First-principles data

* tetragonal V2MnK2O7(0 0 1) surface (#113): r2SCAN+rVV10 surface energy σ 0.44 J/m^2
* rhombohedral ordered NaSnBr1.5Cl1.5 (#146): r2SCAN+rVV10 calculated smallest valence-to-conduction band separation at the same k-point 3.28 eV
* Mn3Fe5O12 (R-3): r2SCAN+U heat of formation -1.80 eV per atom
* omega-zirconium(0001) surface (#191): r2SCAN+D4 surface energy σ 2.01 J/m^2 [measured: Zr (α (hcp), P63/mmc): mean surface energy 1.9 J/m²]
* orthorhombic PrBaKTeS2 (#63): an independent-particle absorption spectrum (r2SCAN+rVV10, shifted to HSE06's gap) (remark: 4f levels left out) calculated absorption onset relative to the band gap 0.77 eV, birefringence at 589 nm 0.186, refractive index at a wavelength of 589 nm 2.66
* orthorhombic Y3As2Se (#71), spin-orbit: if heavy: phonons alone in r2SCAN, at 300 K phonon-limited electrical resistivity at 300 K 16.95 μΩ·cm, electron mean free path λ at 300 K (r2SCAN, with any SOC correction) 13.3 nm
* hexagonal RhBO3 (#182): DFT-r2SCAN V/N 9.2 Å^3/atom
* WSi4As2P4 (P-6m2): rev-vdW-DF2 V/N 20.2 Å^3/atom